monoclinic NiZn₅O₆ (C2/m)
functional: r2SCAN
ρ: 6.936 g cm⁻³
mean nearest-neighbour distance: 2.113 angstrom
unit cell dimension a: 5.208 angstrom
cell length b: 9.018 angstrom
lattice parameter c: 5.208 angstrom
∠(a, c) of the conventional cell: 109.5 °

Sr2Mg4Bi3Sb (Amm2)
functional: HSE06
ρ: 5.546 g cm⁻³
mean nearest-neighbour distance: 3.061 angstrom
unit cell dimension a: 6.418 angstrom
cell length b: 6.419 angstrom
lattice parameter c: 14.84 angstrom
average nearest-neighbor distance around Bi (CN = 4): 2.947 angstrom

tetragonal ordered W₀.₅Mo₀.₅Pt (P4/mmm)
functional: r2SCAN
ρ: 18.26 g cm⁻³
mean nearest-neighbour distance: 2.717 angstrom
unit cell dimension a: 2.717 angstrom
lattice parameter c: 8.255 angstrom
mean distance between the platinum site and the 12 closest atoms: 2.785 angstrom

rhombohedral Cd₂Sc₂C (R3̄m)
functional: r2SCAN
ρ: 5.714 g cm⁻³
mean nearest-neighbour distance: 2.602 angstrom
unit cell dimension a: 3.299 angstrom
lattice parameter c: 30.23 angstrom
mean distance between the cadmium site and the 13 closest atoms: 3.273 angstrom

tetragonal CoSb₂ (I4/mcm)
functional: r2SCAN
ρ: 8.745 g cm⁻³
mean nearest-neighbour distance: 2.755 angstrom
unit cell dimension a: 6.337 angstrom
lattice parameter c: 5.720 angstrom
mean distance between the cobalt site and the 10 closest atoms: 2.776 angstrom
experimental value: CoSb2 (P21/c): density 8.34 g/cm³ (300 K)

orthorhombic NbTi₃N₄ (Pmm2)
functional: PBEsol
ρ: 6.181 g cm⁻³
mean nearest-neighbour distance: 2.141 angstrom
unit cell dimension a: 2.890 angstrom
cell length b: 5.439 angstrom
lattice parameter c: 5.000 angstrom
mean distance between the titanium site and the 6 closest atoms: 2.146 angstrom

tetragonal Cu₃Sc₂Ca (P4/mmm)
functional: r2SCAN
ρ: 4.812 g cm⁻³
mean nearest-neighbour distance: 2.804 angstrom
unit cell dimension a: 3.317 angstrom
lattice parameter c: 10.05 angstrom
mean distance between the Cu site and its first-shell neighbors: 3.028 angstrom

LaNiZnGe (R3m)
functional: r2SCAN
ρ: 7.071 g cm⁻³
mean nearest-neighbour distance: 2.598 angstrom
unit cell dimension a: 4.133 angstrom
lattice parameter c: 15.99 angstrom
mean distance between the germanium site and the 6 closest atoms: 2.513 angstrom

tetragonal ZnMoNb₂ (P4/mmm)
functional: r2SCAN
ρ: 8.787 g cm⁻³
mean nearest-neighbour distance: 2.771 angstrom
unit cell dimension a: 3.282 angstrom
lattice parameter c: 6.092 angstrom
mean distance between the zinc site and the 14 closest atoms: 2.964 angstrom

rhombohedral Bi₂Zr₃ (R3̄m)
functional: r2SCAN
ρ: 8.832 g cm⁻³
mean nearest-neighbour distance: 3.063 angstrom
unit cell dimension a: 6.342 angstrom
lattice parameter c: 22.40 angstrom
mean distance between the zirconium site and the 11 closest atoms: 3.157 angstrom

rhombohedral ZnHg₄SSe₄ (R3m)
functional: r2SCAN
ρ: 7.362 g cm⁻³
mean nearest-neighbour distance: 2.571 angstrom
unit cell dimension a: 4.254 angstrom
lattice parameter c: 52.50 angstrom
mean distance between the mercury site and the 4 closest atoms: 2.637 angstrom

1T-MoTe₂ (P3̄m1)
functional: rVV10
ρ: 7.306 g cm⁻³
mean nearest-neighbour distance: 2.780 angstrom
unit cell dimension a: 3.581 angstrom
lattice parameter c: 7.184 angstrom
mean distance between the molybdenum site and the 6 closest atoms: 2.780 angstrom
experimental value: MoTe2 (hexagonal, P63/mmc): density 7.7 g/cm³ (298 K)

ZnAl2Te4 (I-4)
functional: r2SCAN
ρ: 4.811 g cm⁻³
mean nearest-neighbour distance: 2.641 angstrom
unit cell dimension a: 6.043 angstrom
lattice parameter c: 11.90 angstrom
mean distance between the zinc site and the 4 closest atoms: 2.666 angstrom
experimental value: density 4.95 g/cm³ (defect chalcopyrite, structure assignment uncertain), a = 5.904, c = 12.05 Å (defect chalcopyrite, 298 K, structure type marked uncertain)

cubic PtCo₃N (Pm3̄m), -1% (001) biaxial strain
functional: r2SCAN
ρ: 11.91 g cm⁻³
mean nearest-neighbour distance: 2.038 angstrom
shortest Co–neighbor distance in the first coordination shell: 1.876 angstrom
longest Co bond length in the first coordination shell: 1.911 angstrom
lattice strain perpendicular to the (001) planes: 0.819 %

rhombohedral ordered Sn₃.₅Si₁.₅C₂ (R3m)
functional: PBEsol
ρ: 5.928 g cm⁻³
mean nearest-neighbour distance: 2.253 angstrom
unit cell dimension a: 3.348 angstrom
lattice parameter c: 83.38 angstrom
mean distance between the Sn site and its first-shell neighbors: 2.605 angstrom

monoclinic ScSbO₄ (P2/c)
functional: r2SCAN
ρ: 5.476 g cm⁻³
mean nearest-neighbour distance: 1.982 angstrom
unit cell dimension a: 4.782 angstrom
cell length b: 5.658 angstrom
lattice parameter c: 5.177 angstrom
∠(a, c) of the conventional cell: 92.65 °